Computed values

According to r2SCAN+rVV10, TbLiCs2Cl6 in Fm-3m has a nearest neighbours (Li–Cl) of 2.57 Å, a nearest neighbours (Tb–Cl) of 2.63 Å and a nearest neighbours (Cs–Cl) of 3.68 Å.
At the r2SCAN meta-GGA level, NbFe2Pd9 in P4/mmm shows a nearest neighbours (Fe–Pd) of 2.69 Å, a nearest neighbours (Nb–Pd) of 2.75 Å and a nearest neighbours (Pd–Pd) of 2.75 Å.
At the r2SCAN meta-GGA level, BiYbO2I in P21/m shows a nearest neighbours (Bi–O) of 2.15 Å, a nearest neighbours (Yb–O) of 2.31 Å and a nearest neighbours (Yb–I) of 3.27 Å.
According to r2SCAN+rVV10, Ca3SbP in Pnma has a nearest neighbours (Ca–P) of 2.78 Å and a nearest neighbours (Ca–Sb) of 3.15 Å.